First-principles data

## gas-phase dissociative ionization e⁻ + Ru(EtCp)Me(CO) → Ru(EtCp)(CO)⁺ + CH3 + 2 e⁻
ωB97M-V//ωB97X-D3(BJ) results
remark: not checked against measurements
thermochemical threshold energy at 0 K: 8.73 eV

## cubic rhodium aluminide (Pm-3m, no. 221), freestanding [100]-oriented nanowire, 1.46 nm in diameter,, 38 atoms per repeat, as Al19Rh19, 300 K, current along the wire
PBEsol + non-self-consistent spin-orbit coupling on rescaled r2SCAN geometries results
remark: not checked against measurements
ballistic conductance: 10.7 G₀
ballistic conductance per cross-sectional area: 0.492 ×10¹⁵ S/m²
ratio to the bulk's ballistic conductance per area: 1.03
ratio to the bulk's conductivity (at the same constant relaxation time): 0.813

## an isolated pair of neutral B and Cs atoms, lowest electronic state found, classical scattering by the repulsive part of the potential, by centre-of-mass energy
scalar-relativistic CCSD(T) results
remark: not checked against measurements; the basis may hold a barely bound electron too tightly
momentum-transfer cross section (at 1000 eV): 0.742 Å²
momentum-transfer cross section (at 3000 eV): 0.309 Å²

## gold, Ti–vacancy pair, in the lowest form on its migration path
GGA-PBEsol results
local moment on the solute: 0.0 μB
change in the total moment from the defect: 0.0 μB

## unsupported 4-cation-layer HfO2 (001) slab cleaved from the monoclinic P21/c phase, with 2 H2O taken up on each face per 26 Å² cell
one-shot HSE06 on r2SCAN+rVV10 orbitals and geometries results
remark: not checked against measurements; sensitive to the arrangement of H; the k-mesh can miss a band edge
ionisation energy (mean of both faces): 7.17 eV
electron affinity (mean of both faces): 1.19 eV
calculated band gap (counting any surface states): 5.97 eV

## alpha-alumina (R-3c, no. 167), substitutional W on the Al site, charge +3, no free-carrier scattering, 1e20 defects/cm³
r2SCAN + T-matrix and Boltzmann transport results
remark: this method missed its lab check on dopants that give free carriers
mean phonon-defect scattering rate from the mass change alone (2 THz): 4.2 ns⁻¹
mean phonon-defect scattering rate from the mass change alone (3 THz): 66 ns⁻¹
mean phonon-defect scattering rate from the mass change alone (4 THz): 570 ns⁻¹
mean phonon-defect scattering rate from the mass change alone (6 THz): 87 ns⁻¹
mean phonon-defect scattering rate from the mass change alone (8 THz): 70 ns⁻¹
mean phonon-defect scattering rate from the mass change alone (12 THz): 43 ns⁻¹

## a-SiO2 with 4.1 OH/nm², etch step (*O)SiF3 + HF(g) → *OH + SiF4(g) (HF breaking the last Si-O back bond; once the site has reacted with 2 HF), at a site where one Si atom starts bonded to F at 1.56, F at 1.57, F at 1.57, O at 1.60 Å, 1.45 nm² cell
rev-vdW-DF2//r2SCAN+rVV10 results
remark: r2SCAN+rVV10 missed its lab check on barriers; a lower path may exist; one patch of a glass that a learned potential made; one site of one small amorphous model; the surface is metastable, as it has a lower form
activation barrier (from the adsorbed state): 1.23 eV
transition-state energy (relative to the separated reactants): 0.73 eV
reverse barrier (from the adsorbed products): 1.10 eV

## bare Cu(100), ordered monolayer of the amine C8H19N (R-NH2 → RNH2*, R = octyl), 5.26 molecules per nm², 2 per cell
optB88-vdW on rev-vdW-DF2 geometries results
remark: not checked against measurements; noisy by about 0.05 eV
work function of the uncoated surface: 4.84 eV

## gaseous Mo(CO)(PF3), name: carbonyl(trifluorophosphine)molybdenum
binary-encounter-Bethe (BEB) theory on Hartree-Fock orbitals with an ωB97M-V threshold results
remark: not checked against measurements; Hartree-Fock's electronic state may differ from DFT's; a ground state's spin is unsure
electron-impact ionization rate coefficient (Maxwellian electrons, kT = 2 eV): 7.7e-16 m³/s
electron-impact ionization rate coefficient (Maxwellian electrons, kT = 3 eV): 4.3e-15 m³/s
electron-impact ionization rate coefficient (Maxwellian electrons, kT = 5 eV): 2.1e-14 m³/s
electron-impact ionization rate coefficient (Maxwellian electrons, kT = 10 eV): 9.4e-14 m³/s

## gas-phase reaction MoOF4 + SiF(OSiH3)3 → Mo(OSi(OSiH3)3)F5, second reactant: a molecular model of a fluoride; surface modeled: silica
PBE0-D3(BJ)//ωB97X-D3(BJ) results
remark: not checked against measurements
reaction enthalpy at 298 K: 33.0 kJ/mol

## gaseous CH3C(O)CH2
ωB97M-V//ωB97X-D3(BJ) results
remark: not checked against measurements
adiabatic electron affinity: 1.69 eV

## non-crystalline Ga2O3, O atom (bonded to 4 Ga at 1.90 to 2.10 Å), defect-free, quenched sample 1
r2SCAN with semicore states results
remark: such values missed their lab check; a learned potential made the glass
quadrupole coupling C_Q of ¹⁷O: -4.40 MHz